DFT results

Task: estimate the transition-state theory on r2SCAN+rVV10 result for one Kr atom in amorphous SiCN:H with a hydrogen content of 39 at.% (simulation cell Si36N22C28H54) (remark: not checked against measurements; the glass is a bond-switching model; uncertain by an order of magnitude or more; a real film may be far more permeable).
Answer: log10 P (P in mol m⁻¹ s⁻¹ Pa⁻¹, dilute gas, 25 °C, median of 5 cells) -30.1, log10 P (P in mol m⁻¹ s⁻¹ Pa⁻¹, dilute gas, 200 °C, median of 5 cells) -24.3 and log10 P (P in mol m⁻¹ s⁻¹ Pa⁻¹, dilute gas, 400 °C, median of 5 cells) -21.3

Q: What does transition-state theory on rev-vdW-DF2 on r2SCAN+rVV10 geometries give for one NH3 molecule in amorphous SiO2 of ordinary density, built by bond switching (remark: not checked against measurements; the glass is a bond-switching model; uncertain by an order of magnitude or more; a real film may be far more permeable; in some cells a lower path may be missing)?
A: The log10 P (P in mol m⁻¹ s⁻¹ Pa⁻¹, dilute gas, 200 °C, median of 5 cells) is -21.4, the log10 P (P in mol m⁻¹ s⁻¹ Pa⁻¹, dilute gas, 400 °C, median of 5 cells) is -19.9 and the log10 P (P in mol m⁻¹ s⁻¹ Pa⁻¹, dilute gas, 900 °C, median of 5 cells) is -18.1.

Task: estimate the transition-state theory on r2SCAN+rVV10 result for one Kr atom in a-HfO2 (one cell's bottleneck, 6 Hf/6 O ring, center 0.51 Å from nearest undisplaced glass atom, min. contact Kr–Hf 2.55 Å) (remark: not checked against measurements; a learned potential made the glass; bonds of the glass change; one of the path's saddles is unconfirmed, so the barrier may be too low; a lower path may be missing; uncertain by an order of magnitude or more; a real film may be far more permeable).
Answer: log₁₀ gas permeability in mol·m/(m²·s·Pa), that cell, dilute limit, 25 °C -123.2, log₁₀ gas permeability in mol·m/(m²·s·Pa), that cell, dilute limit, 200 °C -83.0 and log₁₀ gas permeability in mol·m/(m²·s·Pa), that cell, dilute limit, 400 °C -62.6

Q: What does transition-state theory on r2SCAN+rVV10 give for one HF molecule in amorphous SiOCN with 11% H (modelled as Si40O40N18C10H14) (at one cell's bottleneck, centred 2.74 Å from the nearest atom of the undisturbed glass, closest contact H to O 2.33 Å) (remark: not checked against measurements; the glass is a bond-switching model; may hold only below about 10^0 Pa; for the intact gas, which may also react with the glass; uncertain by an order of magnitude or more; a real film may be far more permeable)?
A: The log₁₀ gas permeability in mol·m/(m²·s·Pa), that cell, dilute limit, 25 °C is -8.7.

Q: What does transition-state theory on r2SCAN on r2SCAN+rVV10 geometries give for one NH3 molecule in amorphous SiCN:H with a hydrogen content of 21 at.% (simulation cell Si46N32C26H28) (remark: not checked against measurements; the glass is a bond-switching model; may hold only below about 10^0 Pa; for the intact gas, which may also react with the glass; uncertain by an order of magnitude or more; a real film may be far more permeable; in some cells one of the path's saddles is unconfirmed, so the barrier may be too low, or a lower path may be missing, or counted from a lower form of the glass)?
A: The log10 P (P in mol m⁻¹ s⁻¹ Pa⁻¹, dilute gas, 25 °C, median of 5 cells) is -54.0.

Task: estimate the transition-state theory on r2SCAN on r2SCAN+rVV10 geometries result for one H2O molecule in amorphous SiC:H dielectric whose H atomic fraction is 42% (represented by Si40C44H60) (remark: not checked against measurements; the glass is a bond-switching model; may hold only below about 10^5 Pa; uncertain by an order of magnitude or more; a real film may be far more permeable; in some cells a lower path may be missing, or what the saddle joins is unconfirmed, or the barrier is only a lower bound for its path).
Answer: log10 P (P in mol m⁻¹ s⁻¹ Pa⁻¹, dilute gas, 25 °C, median of 5 cells) -36.8

Q: What does transition-state theory on PBE0-D3(BJ) on r2SCAN+rVV10 geometries give for one CO2 molecule in C96H54 model of a-C:H at 36 at% H (remark: not checked against measurements; the glass is a bond-switching model; may hold only below about 10^4 Pa; for the intact gas, which may also react with the glass; uncertain by an order of magnitude or more; a real film may be far more permeable)?
A: The log10 P (P in mol m⁻¹ s⁻¹ Pa⁻¹, dilute gas, 25 °C, median of 5 cells) is -49.1.

Task: estimate the transition-state theory on rev-vdW-DF2 on r2SCAN+rVV10 geometries result for one CO2 molecule in BPSG oxide with atomic ratios B/Si = 3/14 and P/Si = 2/14 (simulation cell Si28B6P4O75) (remark: not checked against measurements; the glass is a bond-switching model; uncertain by an order of magnitude or more; a real film may be far more permeable).
Answer: log10 P (P in mol m⁻¹ s⁻¹ Pa⁻¹, dilute gas, 200 °C, median of 5 cells) -27.3, log10 P (P in mol m⁻¹ s⁻¹ Pa⁻¹, dilute gas, 400 °C, median of 5 cells) -23.8 and log10 P (P in mol m⁻¹ s⁻¹ Pa⁻¹, dilute gas, 900 °C, median of 5 cells) -20.2

Q: What does transition-state theory on r2SCAN+rVV10 give for one NH3 molecule in phosphorus-doped oxide (PSG) with 1 P per 8 Si (Si32P4O74 cell) (at one cell's limiting aperture, a ring window of 7 Si and 7 O atoms, centered 2.44 Å from the closest atom of the undeformed glass, nearest contact H–O 2.03 Å) (remark: not checked against measurements; the glass is a bond-switching model; uncertain by an order of magnitude or more; a real film may be far more permeable)?
A: The log₁₀ gas permeability in mol·m/(m²·s·Pa), that cell, dilute limit, 200 °C is -17.8, the log₁₀ gas permeability in mol·m/(m²·s·Pa), that cell, dilute limit, 400 °C is -17.1 and the log₁₀ gas permeability in mol·m/(m²·s·Pa), that cell, dilute limit, 900 °C is -16.1.

Q: What does transition-state theory on r2SCAN+rVV10 give for one CH4 molecule in amorphous SiN:H containing 20 at.% hydrogen (modeled as Si44N62H26) (at the bottleneck of one simulation cell, in a ring of 9 Si and 9 N, centered 1.23 Å from the nearest atom of the unperturbed glass, shortest contact H–H 1.59 Å) (remark: not checked against measurements; the glass is a bond-switching model; uncertain by an order of magnitude or more; a real film may be far more permeable)?
A: The log₁₀ gas permeability in mol·m/(m²·s·Pa), that cell, dilute limit, 25 °C is -73.4, the log₁₀ gas permeability in mol·m/(m²·s·Pa), that cell, dilute limit, 200 °C is -52.1 and the log₁₀ gas permeability in mol·m/(m²·s·Pa), that cell, dilute limit, 400 °C is -41.2.

Q: What does transition-state theory on r2SCAN+rVV10 give for one Ar atom in a-GeS2 (in the limiting constriction of one cell, whose centre lies 2.48 Å from the nearest atom of the undistorted network, shortest contact 3.02 Å for Ar···S) (remark: not checked against measurements; a learned potential made the glass; the top is approximate, as no saddle converged; uncertain by an order of magnitude or more; a real film may be far more permeable)?
A: The log₁₀ gas permeability in mol·m/(m²·s·Pa), that cell, dilute limit, 25 °C is -26.2, the log₁₀ gas permeability in mol·m/(m²·s·Pa), that cell, dilute limit, 200 °C is -21.7 and the log₁₀ gas permeability in mol·m/(m²·s·Pa), that cell, dilute limit, 400 °C is -19.4.

Task: estimate the transition-state theory on r2SCAN+rVV10 result for one Kr atom in organosilicate glass (SiCOH) with 25% of the bridging O atoms replaced by CH2 (Si32C16O48H32 supercell) (at the bottleneck of one simulation cell, in a ring of 8 Si, 3 C and 5 O atoms, centered 1.83 Å from the nearest atom of the unperturbed glass, shortest contact Kr–H 2.37 Å) (remark: not checked against measurements; the glass is a bond-switching model; may hold only below about 10^5 Pa; uncertain by an order of magnitude or more; a real film may be far more permeable).
Answer: log₁₀ gas permeability in mol·m/(m²·s·Pa), that cell, dilute limit, 25 °C -29.7

Task: estimate the transition-state theory on r2SCAN+rVV10 result for one CO2 molecule in OSG (SiCOH) with one methyl group per Si atom (modeled as Si22C22O33H66) (remark: not checked against measurements; the glass is a bond-switching model; uncertain by an order of magnitude or more; a real film may be far more permeable; in some cells a lower path may be missing, or one of the path's saddles is unconfirmed, so the barrier may be too low, or the gas only turns or shifts at the saddle).
Answer: log10 P (P in mol m⁻¹ s⁻¹ Pa⁻¹, dilute gas, 25 °C, median of 5 cells) -15.8, log10 P (P in mol m⁻¹ s⁻¹ Pa⁻¹, dilute gas, 200 °C, median of 5 cells) -15.4 and log10 P (P in mol m⁻¹ s⁻¹ Pa⁻¹, dilute gas, 400 °C, median of 5 cells) -15.2

Task: estimate the transition-state theory on r2SCAN+rVV10 result for one He atom in organosilicate glass (SiCOH) in porous form (methyl:Si = 2:3, cell formula Si27C18O45H54) (in the limiting constriction of one cell, whose centre lies 3.19 Å from the nearest atom of the undistorted network, shortest contact 3.22 Å for He···H) (remark: not checked against measurements; the glass is a bond-switching model; may be far too high, as there is hardly a barrier; uncertain by an order of magnitude or more; a real film may be far more permeable).
Answer: log₁₀ gas permeability in mol·m/(m²·s·Pa), that cell, dilute limit, 25 °C -11.9, log₁₀ gas permeability in mol·m/(m²·s·Pa), that cell, dilute limit, 200 °C -11.8 and log₁₀ gas permeability in mol·m/(m²·s·Pa), that cell, dilute limit, 400 °C -11.8

Q: What does transition-state theory on PBE0-D3(BJ) on r2SCAN+rVV10 geometries give for one NO molecule in fluorosilicate glass (SiOF) with 7% F (modelled as Si36F8O68) (remark: not checked against measurements; the glass is a bond-switching model; the search can miss sites where the gas takes an electron or reacts; uncertain by an order of magnitude or more; a real film may be far more permeable; in some cells a lower path may be missing)?
A: The log10 P (P in mol m⁻¹ s⁻¹ Pa⁻¹, dilute gas, 25 °C, median of 5 cells) is -24.1, the log10 P (P in mol m⁻¹ s⁻¹ Pa⁻¹, dilute gas, 200 °C, median of 5 cells) is -20.8, the log10 P (P in mol m⁻¹ s⁻¹ Pa⁻¹, dilute gas, 400 °C, median of 5 cells) is -19.0 and the log10 P (P in mol m⁻¹ s⁻¹ Pa⁻¹, dilute gas, 900 °C, median of 5 cells) is -17.1.

Q: What does transition-state theory on PBE0-D3(BJ) on r2SCAN+rVV10 geometries give for one He atom in a-Zr2Al2O7 (remark: not checked against measurements; a learned potential made the glass; uncertain by an order of magnitude or more; a real film may be far more permeable)?
A: The log10 P (P in mol m⁻¹ s⁻¹ Pa⁻¹, dilute gas, 25 °C, median of 5 cells) is -47.2, the log10 P (P in mol m⁻¹ s⁻¹ Pa⁻¹, dilute gas, 200 °C, median of 5 cells) is -34.7 and the log10 P (P in mol m⁻¹ s⁻¹ Pa⁻¹, dilute gas, 400 °C, median of 5 cells) is -28.4.